Computed values

monoclinic HfO2 (P21/c), N on O's site next to Y on Hf's site, charge +3, spin 1/2, on the O site with 3 Hf at a mean 2.08 Å, about C1 symmetry; r2SCAN on HSE06 geometries; total net spin on hafnium atoms 0.02 electrons; total net spin on nitrogen atoms 0.65 electrons; total net spin on oxygen atoms 0.34 electrons; total net spin on yttrium atoms 0.00 electrons
amorphous indium zinc oxide with an atomic In:Zn ratio of 1:5, Zn atom (bonded to 4 O; 2.68 Å from the defect) at interstitial H (charge +1; as a hydroxyl; nearest metals Zn at 2.2 Å, Zn at 2.4 Å, Zn at 2.6 Å, Zn at 2.7 Å and In at 2.8 Å); LAK on r2SCAN geometries (remark: such values missed their lab check; a learned potential made the glass; the sign means little, as η is near 1); ⁶⁷Zn quadrupolar coupling constant C_Q 13.1 MHz
rearranged form of bare β-Si3N4(0001), one impact of a neutral 15 eV Ar atom, incident along the normal, aimed at a point 0.1 Å from the middle of the widest gap between the top atoms, on a line that passes 0.24 Å from N 1.7 Å below the top and 1.54 Å from Si 1.9 Å below the top, slab at 0 K, depths below the host's highest atom, negative above it; r2SCAN molecular dynamics (remark: one trajectory, not a mean); depth z of the projectile 1.3 fs into the simulation -1.69 Å; depth z of the projectile 8.9 fs into the simulation -1.04 Å; depth z of the projectile 16.8 fs into the simulation -0.39 Å; depth z of the projectile 24.1 fs into the simulation 0.11 Å; depth z of the projectile 28.2 fs into the simulation 0.30 Å; depth z of the projectile 64.9 fs into the simulation 0.47 Å
Zn_3 cluster on α-cristobalite SiO$_{2}$(101) (2.4 OSiMe3/nm², 2.4 OH/nm²), lowest form found, unreacted with the surface; r2SCAN+rVV10 (remark: this method missed its lab check; an atom lies within the surface; may include a change of the surface itself; includes the cost of raising sunken adatoms to the surface); energy to remove one atom from the cluster as an isolated adatom 0.28 eV
gas-phase dissociation YH(NEtMe)2 → YH(NEtMe) + NEtMe; ωB97M-V//ωB97X-D3(BJ) (remark: not checked against measurements); dissociation energy at 0 K 3.71 eV
zircon (ZrSiO$_{4}$), vacancy-vacancy pair (V$_{O}$–V$_{O}$), charge -3, spin 1/2, about C1 symmetry, nucleus: O with 1 Si at 1.71 Å and 2 Zr at 2.12 to 2.20 Å, 3.9 Å from the atom with the most spin; HSE; p-projected spin magnetization within the atom's PAW sphere -0.004 electrons
amorphous indium gallium oxide with an atomic In:Ga ratio of 3:1, nearest metal to an H on metal at an O vacancy holding one H (charge +1); LAK on r2SCAN geometries (remark: such values missed their lab check, which had only other elements; a learned potential made the glass; some sites include a lasting rearrangement of the glass); average absolute ¹¹⁵In quadrupole coupling constant C_Q over 14 sites occupied by In 205 MHz; min abs(C_Q) for ¹¹⁵In over 14 sites where that atom is In 86 MHz; largest ¹¹⁵In NMR quadrupolar coupling magnitude C_Q among 14 sites where the atom in question is indium 508 MHz; standard deviation (1σ) of the magnitude of the ¹¹⁵In quadrupolar coupling constant C_Q over 14 In sites 109 MHz; average absolute quadrupolar coupling constant C_Q of In-115, 3 sites bonded to 4 O and 1 H 220 MHz; average absolute quadrupolar coupling constant C_Q of In-115, 10 sites bonded to 5 O and 1 H 209 MHz
amorphous Ga-Zn oxide (Ga:Zn = 1:2), O atom (bonded to 1 Ga and 3 Zn at 1.87 to 2.13 Å) (the lower in coupling of 2 such), defect-free, quenched sample 7; LAK on r2SCAN geometries (remark: such values missed their lab check; a learned potential made the glass); NQCC C_Q for ¹⁷O -3.01 MHz
gas-phase ligand exchange AlF3 + Al(N(CH3)2)3 → Al(N(CH3)2)F2 + Al(N(CH3)2)2F; ωB97X-D3(BJ); Al–F bond distance (reacting bond, first reactant) 1.64 Å; Al-F Mayer BO (reacting bond, reactant 1) 1.15; Hirshfeld atomic charge on aluminum in reactant 1 0.86 e; d(Al–N) of the reacting bond in the second reactant 1.78 Å; second-reactant Mayer bond order for the Al–N bond that undergoes reaction 1.11; Hirshfeld charge on Al in the second reactant 0.58 e
slab of hexagonal wurtzite Ga$_{0.67}$Sc$_{0.33}$N(0001) in contact on both sides with the (0001) surface of short-circuited rhenium electrodes, 8 cation planes thick, ordered alloy with zigzag chains of the rarer cation, hcp Re strained to fit the film, single domain; r2SCAN+rVV10 (remark: the same calculation in HSE06 missed its lab check; an interface reacted); conduction-band offset from the electrode Fermi level (P away from the interface) 1.56 eV; electron Schottky barrier height with polarization pointing toward the interface 1.70 eV; p-type Schottky barrier with polarisation pointing away from the interface 1.89 eV; φ$_{Bp}$ at the interface where P points from the film into the electrode 1.74 eV
HCl* decomposition into Cl* + H* on aluminum/cobalt-terminated CoAl(110) with 7.7 Cl per nm² already adsorbed, 0.91 nm² cell; harmonic transition-state theory on RPBE//rev-vdW-DF2 (remark: any barrier to entering the layer is left out; the saddle is mainly another motion than the bond's breaking); log10 of the reactive uptake coefficient at 300 °C, excluding site blocking by the layer -8.0
In$_{3}$AlAs$_{4}$ (#215), substitutional Au on the In site, an ordered alloy, with the pure elements as reservoirs; r2SCAN+rVV10 with HSE06 band edges (remark: not checked against measurements); energy of defect formation with the Fermi level at the gap centre 2.15 eV; most stable charge state with the Fermi level at midgap 0.00 e
anatase (TiO$_{2}$), Al-F pair (Al$_{Ti}$–F$_{O}$), charge +1, spin 1/2, about C1 symmetry, nucleus: Ti with 6 O at 1.84 to 2.07 Å, 2.07 Å from the atom with the most spin; HSE (remark: a lower, rearranged state exists); isotropic HFCC of titanium-47 3.32 MHz; ⁴⁷Ti anisotropic hyperfine coupling b (A∥ = a + 2b) -0.21 MHz; ⁴⁷Ti QCC 19.0 MHz; EFG asymmetry parameter η 0.13; atomic spin population (Voronoi partitioning) -0.024 electrons; atomic s spin population ρ$_{s}$ (PAW sphere) -0.001 electrons
IrAl$_{3}$ (#194), Na3As-type structure, in tension along [2-1-10], other stresses relaxed; r²SCAN (remark: past the first instability in r2SCAN); smallest Christoffel matrix eigenvalue ρv² over all directions at 5% tensile strain 31.0 GPa; smallest Christoffel matrix eigenvalue ρv² over all directions at 10% tensile strain -10.6 GPa; smallest Christoffel matrix eigenvalue ρv² over all directions at 17.5% tensile strain -1674.6 GPa
hydroxylated wurtzite ZnO(0001), with 5.6 bridging OH per nm², Ta atom (in Cl4Ta; bonded to 4 Cl, and to 2 O of the surface) of reacted TaCl5 (split into Cl4Ta (on O and Zn) and Cl (on Zn)), coverage 0.92 per nm²; r2SCAN ΔSCF on r2SCAN+rVV10 geometries (remark: not checked against measurements; the slab has an unscreened polarization field; other products may be lower; less sure, as electrons probably drifted into a level that the hole pulls down; less sure for a transition metal in a compound); shift in Ta 4f7/2 core ionisation energy relative to tantalum attached to 5 Cl in TaCl$_{5}$ gas -4.27 eV; final-state contribution to the Ta 4f7/2 core-level shift relative to Ta bonded to 5 Cl in gas-phase TaCl$_{5}$ -1.06 eV
homogeneous gas-phase protolytic reaction between WCl$_{6}$ and H$_{2}$O$_{2}$ producing W(OOH)Cl$_{5}$ and HCl; CCSD(T)//ωB97X-D3(BJ) (remark: the same calculation in ωB97M-V missed its lab check on transition metals' reaction enthalpies); reaction enthalpy ΔH$_{r}$ (298 K) -33.0 kJ/mol
SiO$_{2}$/4H-SiC(11-20) system with nitrogen incorporation, N atom (bonded to 1 H at 1.03 Å and 3 Si at 1.83 to 1.90 Å; bonded to the added H; 0.8 Å into the 4H-SiC from the interface) at interstitial H (charge +1; at the interface) in a stack; HSE (remark: one small model of the interface); IAO atomic charge of nitrogen in the electronic ground state -0.89 e
unmodified nickel (111), ordered monolayer of the phosphonic acid C12H24F3O3P (R-PO(OH)2 → RPO3H* + ½ H2, R = 12,12,12-trifluorododecyl), 3.85 molecules per nm², 1 per cell; rev-vdW-DF2; number of tail bonds in the gauche conformation 0 per cell; mean number of adsorbate–substrate bonds 2 per molecule; mean bond length between adsorbate O and surface Ni 1.98 Å
Nb$_{4}$N$_{3}$ (#139), Re impurity, rich limits set by the pure elements or spontaneous vacancies, ignoring other compounds; RPBE on r2SCAN geometries (remark: the same calculation in r2SCAN missed its lab check); equilibrium activation energy for diffusion by the Nb vacancy mechanism, relative to its most stable site (Nb-rich limit) 4.69 eV; N-rich equilibrium activation enthalpy of diffusion via V_Nb, with its most stable site as the zero of energy 3.32 eV
Al2SiO5 on GaN(0001), Ga dangling bond (backed by three N) with Ge in place of the Ga (charge +2; 1.3 Å into the GaN from the interface at the Ga face (0001) of GaN; nearest its centre are Ge at 0.0 Å, N at 1.8 Å and N at 1.8 Å) in a stack; PBEsol on HSE06 geometries (remark: atoms' shifts narrowly missed their lab check; one small model of the interface); defect-induced Ga 2p BE shift without final-state effects (one atom 3.0 Å from the defect center, maximum signed value of the 3 site types there) 1.25 eV; initial-state ΔBE(Ga 2p) due to the defect (avg. of 3 atoms, 3.2 Å from defect center) 0.95 eV; initial-state ΔBE(Ga 2p) due to the defect (avg. of 3 atoms, 3.3 Å from defect center) 0.91 eV; O 1s ΔBE due to the defect (initial state, single atom, r = 3.4 Å from the defect centre) 1.06 eV; initial-state ΔBE(N 1s) due to the defect (avg. of 2 atoms, 3.7 Å from defect center) 0.76 eV
Pca2₁ Hf$_{0.5}$Zr$_{0.5}$O$_{2}$ with 3.12% Sr on cation sites, compensated by vacancies on 1.56% of O sites, (001) film at +1% biaxial strain, one quasi-random Zr16Hf15SrO63 cell, uniform polarization reversal through the tetragonal structure; HSE06 on r2SCAN+rVV10 geometries (remark: not checked against measurements); ferroelectric switching barrier 53.2 meV per formula unit
Si(111) with a single hydrogen atom chemisorbed on each first-layer silicon atom, etch step (*Si)3SiBr + HCl(g) → (*Si)2SiBrCl + *SiH (HCl breaking the Si-Si back bond), 1.15 nm² cell; RPBE//r2SCAN+rVV10 (remark: not checked against measurements); pre-reaction adsorption energy (negative = favorable) 0.02 eV; ΔE$_{r}$ for the best of the sites examined (separated reactants to product) 0.96 eV
clean AlN(10-10), ordered monolayer of the carboxylic acid C13H23F3O2 (R-COOH → RCOO* + H*, R = 12,12,12-trifluorododecyl, H* on a surface anion), 4.32 molecules per nm², 2 per cell; r2SCAN+rVV10 on rev-vdW-DF2 geometries (remark: not checked against measurements); SAM formation energy per molecule vs the unfunctionalized surface and gas-phase precursor (negative if exothermic) -5.15 eV
Pt (#225), kink in a close-packed, triangular-microfaceted step of type B bounding the (111) terrace, unreconstructed, from the vicinal (17 19 9) surface with kinks 12.5 Å apart and terraces 8.0 Å wide; r2SCAN+rVV10 on rescaled PBEsol geometries (remark: this method missed its lab check; not converged with the slab's thickness or the k-mesh); formation energy per kink 315 meV; estimated mean kink–kink distance for noninteracting thermal kinks at T = 25 °C 29000 nm; estimated mean kink–kink distance for noninteracting thermal kinks at T = 200 °C 310 nm; estimated mean kink–kink distance for noninteracting thermal kinks at T = 400 °C 32 nm
amorphous indium gallium oxide with an atomic In:Ga ratio of 2:1, O atom (bonded to 3 In; 2.79 Å from the defect) at an O vacancy holding one H (charge -1; as H on metal; the missing O was bonded to 2 In and 1 Ga; nearest metals Ga at 1.9 Å, In at 2.2 Å, In at 2.3 Å, In at 3.0 Å and In at 3.6 Å); r²SCAN (remark: not checked against measurements; a learned potential made the glass; it may ionize in a larger cell; metals trap two of the electrons, and in HSE06 such forms are almost never as stable as charge +1; includes a lasting rearrangement of the glass; without the cell's charged background, about 0.2 eV higher per unit of positive charge; with the core hole its sign may differ); initial-state contribution to the O 1s binding energy shift from the average over O atoms in the defect-free film 0.07 eV; initial-state O 1s core-level shift (CLS) from the same atom's binding energy in the pristine structure 0.16 eV
interstitial In atom in densified a-SiO$_{2}$, charge +3, Fermi level at mid-gap, mean over cells' lowest sites; PBEsol on r2SCAN geometries (remark: not checked against measurements; the glass is a bond-switching model); solution energy relative to bulk In 5.48 eV; formation energy with μ_In set to the energy of an isolated In atom 2.76 eV
the transition state of the gas-phase protolysis SiCl4 + PH3 → PH2SiCl3 + HCl, singlet path; ωB97X-D3(BJ); imag. freq. (abs. value) 942 1/cm; r(Cl–P) for the extra bond linking the two reactants 2.81 Å; order of the additional chlorine-phosphorus bond between the two reacting species from Mayer analysis 0.25; q$_{Hirshfeld}$ (first reactant fragment) -0.33 e
gaseous ZrBr, name: zirconium monobromide; binary-encounter-Bethe (BEB) theory on G0W0 levels//ωB97X-D3(BJ) (remark: not checked against measurements; a ground state's spin is unsure); peak total electron-impact ionisation cross-section 11.8 Å²; electron kinetic energy at the ionisation cross-section peak (E$_{peak}$) 52 eV
wurtzite AlN with In on 12.5% of the cation sites and Gd on 12.5% of the cation sites, stress-free, one quasi-random Al36In6Gd6N48 cell, lowest unconstrained path found for polarization reversal in 48 formula units; HSE06 on r2SCAN+rVV10 geometries (remark: 4f levels left out); calculated band gap E$_{g}$ (at the transition state) 3.56 eV
Pca2₁ Hf$_{0.25}$Zr$_{0.75}$O$_{2}$ with 6.25% La on cation sites, compensated by vacancies on 1.56% of O sites, stress-free, one quasi-random Zr23Hf7La2O63 cell, single domain, axis 1 the long one and 3 along the polarization as counted from fluorite; r²SCAN (remark: not checked against measurements); piezoelectric charge coefficient (d33) -2.0 pm/V; piezoelectric charge coefficient (d31) -4.0 pm/V; piezoelectric charge coefficient (d32) -3.2 pm/V; piezoelectric charge coefficient (d15) -5.5 pm/V; piezoelectric charge coefficient (d24) 7.5 pm/V; d33,f (clamped film, along c) -4.15 pm/V
Os$_{2}$Al$_{3}$ (#139), freestanding 1.27 nm (101) film, 21 atomic layers, both faces Al-terminated and cut 0.59 Å above the next Al layer, 300 K, current along [1-1-1]; RPBE on rescaled r2SCAN geometries (remark: not checked against measurements; functionals differ widely on its moments); ballistic Landauer conductance per width 4.52 G₀/nm; ballistic Landauer conductance per cross-sectional area G/A 0.272 ×10¹⁵ S/m²; ballistic conductance per unit area relative to bulk 0.908; conductivity normalised by its bulk value at the same constant τ 0.646; percentage of ballistic conductance carried by majority-spin electrons 46 %
zinc-blende ZnTe, substitutional C on the Zn site, neutral, 1e20 defects/cm³; r2SCAN + T-matrix and Boltzmann transport (remark: this method missed its lab check); mean inverse phonon lifetime at 0.5 THz from the defect mass difference alone 0.015 ns⁻¹; mean inverse phonon lifetime at 1 THz from the defect mass difference alone 0.35 ns⁻¹; mean inverse phonon lifetime at 1.5 THz from the defect mass difference alone 3.9 ns⁻¹; mean inverse phonon lifetime at 2 THz from the defect mass difference alone 19 ns⁻¹